First-principles data

Within PBEsol, Ru substituting for Ti at the (131) twin boundary in C54 TiSi2 (one solute atom per 0.73 nm², with a the shortest axis and c the longest) (remark: not checked against measurements) is found to have a segregation energy from a substitutional site in bulk TiSi2 (negative if bound) (most stable site) of -0.24 eV.
a single Ni adatom on a (1×1) Ni monolayer on Ru(0001) was studied in transition-state theory on RPBE with PBEsol's prefactor (remark: not checked against measurements; it's partly embedded in the top layer; the added element's arrangement is assumed; the prefactor is assumed, and may be tenfold off), where its rate per path of exchange with a surface atom (25 °C) equals 1.1e+06 s⁻¹, its rate per path of exchange with a surface atom (100 °C) equals 2.6e+07 s⁻¹, its rate per path of exchange with a surface atom (250 °C) equals 8.8e+08 s⁻¹ and its rate per path of exchange with a surface atom (400 °C) equals 6.3e+09 s⁻¹.
the gas-phase reaction Ti(CH2Ph)Cl3 → TiCl3 + CH2Ph was studied in PBE0-D3(BJ), where its Ti-C distance to the leaving ligand in the reactant equals 2.044 Å, its total Wiberg-Mayer bond order to the leaving ligand equals 0.86, its relaxed force constant of the bond that breaks equals 195 N/m, its Bader charge on the leaving ligand in the reactant equals -0.29 e and its electronic dissociation energy to unrelaxed fragments equals 235 kJ/mol.
the aqueous cleavage of the Si-N bond of Si(CH3)3-NHSiH3 (a cluster model of SiCN) by F⁻ (3 further explicit waters, etchant at 1 mol/L, direct path with no adduct) was studied in ωB97M-V/C-PCM//B3LYP-D4 (remark: this method missed its lab check; ωB97M-V's Si-N barriers are far below those from measured etch rates), where its Gibbs energy barrier at 25 °C (largest rise from the reactants or any minimum reached first) equals 112.2 kJ/mol and its log10 of the Eyring rate per bond in s⁻¹ (25 °C, 1 mol/L of etchant) equals -6.9.